Calculated properties

| formula | symmetry | system | method | remark | formation energy per atom [eV atom⁻¹] | experiment |
|---|---|---|---|---|---|---|
| SnMoS$_{2}$Se$_{2}$ | #156 | - | rev-vdW-DF2 | - | -0.40 | - |
| MgSn3O4 | P4mm | - | PBE+rVV10L | doubtful: it includes the strain energy of another functional's geometry | -1.61 | - |
| Cs$_{2}$ZrBr$_{3}$I$_{3}$ | #160 | - | DFT (PBEsol) | - | -1.66 | - |
| A15 V$_{3}$Al | - | - | r2SCAN meta-GGA | - | -0.16 | - |
| Li2ZrMn3O8 | Cc | - | PBE+U | - | -2.48 | - |
| WReS$_{3}$Se | #156 | - | MACE-MPA-0 (machine-learned potential) | doubtful: it includes the strain energy of another functional's geometry | -0.48 | - |
| SnBi$_{2}$Te$_{4}$ | - | nanosheet | DFT (PBEsol) | - | -0.22 | - |
| TaSi$_{5}$C$_{2}$Ge$_{4}$ | #6 | - | LAK | doubtful: it includes the strain energy of another functional's geometry | 0.37 | - |
| Hf$_{4}$VC$_{5}$ | #166 | - | SevenNet-l3i5 (machine-learned potential) | - | -0.85 | - |
| HfZrSnS$_{6}$ | #156 | - | DFT (PBE) | - | -0.86 | - |
| Ag$_{2}$InSn | #156 | - | PET-MAD-S 1.6 (machine-learned potential) | - | 0.11 | - |
| SnTi2MoS8 | P3m1 | - | PBE+D3(BJ) | - | -0.97 | - |
| In2Ga3BSb6 | P3m1 | - | DFT-LDA | - | 0.10 | - |
| Li$_{2}$AgAl | #216 | - | PET-OMat-S (machine-learned potential) | - | -0.26 | - |
| TiCo2NiSi2 | Pmc21 | - | DFT (PBE) | doubtful: it includes the strain energy of another functional's geometry | -0.45 | - |
| ZnSe | #194 | - | r2SCAN+rVV10 | doubtful: it includes the strain energy of another functional's geometry | -0.52 | ZnSe (F-43m): formation enthalpy = -163 kJ/mol (298 K) |